First-principles data

Task: estimate the G0W0 with spin-orbit coupling result for tetragonal Li3Y2InF12 [I4_1/a].
Answer: computed band gap 10.40 eV

Task: estimate the r2SCAN+U result for Fe2GaVO6 [Pna21].
Answer: computed band gap 1.25 eV